Task: estimate the r²SCAN result for Rh2 Ti1 (Cmmm) (+0.5% (001) biaxial strain).
Answer: cell volume per atom 14.3 Å3/atom

Q: What does SevenNet-0 (machine-learned potential) give for N6 Nb1 Ti1 Zr4 (P3m1)?
A: The cell volume per atom is 11.7 Å3/atom.

Q: What does mBEEF give for O4 Ru1 V1 (Cmmm) (using the TaRuO4 cell parameters)?
A: The average DOS within approximately ±0.2 eV of the Fermi level is 0.584 states/eV per atom, the spin polarization near E_F is -49.39 % and the maximum atom-resolved spin moment is 1.461 μ_B.

Task: estimate the BEEF-vdW result for Au1 Ba2 Br1 O2 (R-3m).
Answer: lowest zone-center optical phonon frequency (negative if imaginary) 40.53 cm⁻¹

Q: What does WC give for CaCdF4 (I41/amd)?
A: The cell volume per atom is 13.0 Å3/atom.

Q: What does r²SCAN+rVV10 give for HfZr2Co6Sn3 (Immm)?
A: The magnetic moment is 0.50 μ_B/atom.

Q: What does rigid-ion Morse (force field) give for Ba6 Ge1 O8 (Fm-3m)?
A: The bulk modulus B_0 is 62 GPa.

Task: estimate the MGGAC result for MnNi2O6 (P-31m) (remark: doubtful).
Answer: hole effective mass m_h* harmonically averaged over directions 3.560 m0